| Crystal | Case | Functional | Remark | Result |
|---|---|---|---|---|
| IrCp(CO)2 adsorbed on Ir(111) precovered with 7.4 O per nm² | periodic surface cell of 1.61 square nanometres | rev-vdW-DF2 | - | net Bader charge of the adsorbate 0.24 e; Δφ on adsorption -1.05 eV; highest harmonic wavenumber of the adsorbate 3164 cm⁻¹ |
| adsorbed CH on Rh(100) | - | rev-vdW-DF2 | - | net Bader charge of the adsorbate -0.40 e; work function shift on adsorption at 1 adsorbate per 1.16 nm² -0.11 eV; highest harmonic wavenumber of the adsorbate 2880 cm⁻¹ |
| pyridine adsorbed on Si(111), with one OH on each top Si atom | not dissociated, surface concentration 0.87E14 cm-2 | r2SCAN+rVV10 | an idealized termination; some Bader basins are ill defined | net Bader charge of the adsorbate 0.08 e |
| RuO4 adsorbed on Ru/Si-terminated CsCl-type RuSi(110) precovered with 7.2 CH3 per nm² | periodic surface cell of 0.97 square nanometres | rev-vdW-DF2 | the surface itself rearranges; an adsorbed state may be short-lived | net Bader charge of the adsorbate -4.33 e; Δφ on adsorption -0.06 eV; highest harmonic wavenumber of the adsorbate 624 cm⁻¹ |
| MoO2Cl2(ads) on Si-terminated t-MoSi2(112) (I precoverage = 5.6 nm⁻²) | periodic surface cell of 1.24 square nanometres | rev-vdW-DF2 | the surface itself rearranges; the layer rearranges into a higher form than its reference, and a lower one may exist; the search may have missed a lower arrangement of the layer | net Bader charge of the adsorbate -2.91 e; Δφ on adsorption 0.07 eV; highest harmonic wavenumber of the adsorbate 645 cm⁻¹ |
| aniline adsorbed on α-cristobalite SiO2(101) with 4.9 NH2 per nm² | not dissociated, surface concentration 0.61E14 cm-2 | r2SCAN+rVV10 | the surface is metastable, as it has a lower form | net Bader charge of the adsorbate 0.00 e; adsorption-induced vacuum level shift 0.43 eV |
| SiF4 adsorbed on the clean In0.5Ga0.5As(110) surface | not dissociated, surface concentration 0.69E14 cm-2 | r2SCAN+rVV10 | the alloy is an ordered stand-in | net Bader charge of the adsorbate -0.07 e; adsorption-induced vacuum level shift -0.06 eV |
| Ni(CO)4 adsorbed on Al/Ni-terminated NiAl(110) precovered with 10.7 H per nm² | 0.94 nm² cell | rev-vdW-DF2 | the layer rearranges into a higher form than its reference, and a lower one may exist | net Bader charge of the adsorbate -0.82 e; Δφ on adsorption 0.41 eV; highest harmonic wavenumber of the adsorbate 2053 cm⁻¹ |